Calculated properties

Formula; Space group; System; Theory; E_form [eV per atom]
VNbO4; No. 13; -; r²SCANh; -2.92
Bi6O6TeBr4; R-3m; -; HSE06; -0.90
ReTiO4; No. 13; -; r²SCAN+rVV10; -2.44
ZnB2S4; No. 82; -; r2SCAN; -0.60
TiRaO3; No. 160; -; r2SCAN; -3.30
Na6Cd9TiSn2O18; C2; -; r2SCAN; -1.69
half-Heusler IrTaGe; -; -; r2SCAN; -0.70
BeCuSe2; No. 115; -; r2SCAN; -0.52
Al9Sb7Te3; Cm; no spin; r²SCAN+rVV10; -0.29
Ir2KAs2; No. 139; -; r2SCAN; -0.55
lithium thiophosphate (Li3PS4); No. 121; -; r2SCAN; -1.07
UKS3; No. 194; -; r2SCAN; -1.60
NaCl-type thorium monoselenide; -; -; r2SCAN; -1.72
AgCuAsP3; No. 14; -; r²SCAN+rVV10; -0.07
IrRh2ReHf4; No. 123; -; r2SCAN; -0.86
ThGeC6; P63mc; -; PBEsol; 0.91